DFT results

Q: What does rVV10 give for InSeH in P$\bar{1}$?
A: The mean atomic volume is 24 A^3/atom.

Q: What does PBEsol give for Zn$_{2}$Cd$_{3}$S$_{3}$Se$_{2}$ in R3m?
A: The mean atomic volume is 24 A^3/atom.